Compound; Symmetry; Case; Functional; Result; experimental value
Sn3GeS4; Cm; -; DFT-r2SCAN; hole mass (harmonic mean over directions) 0.450 m_e; -
15R-SiC; -; +0.75% [0001]/[11-20] shear strain; DFT-PBEsol; "hole mass (harmonic mean over directions) 0.615 m_e; energy relative to the unstrained cell 0.288 meV/atom; shear stress 1.188 GPa"; unstrained SiC (4H, P63mc): hole mass 1 m_e (density-of-states)